Calculated properties

With r²SCAN+rVV10, we obtain for SiMe4 adsorbed on Si(100)-(2×1), with one Cl on each dimer atom (intact molecule, surface coverage 0.85 nm^-2) a minimum nonbonded H(ads)···Cl(surf) distance of 2.94 Å.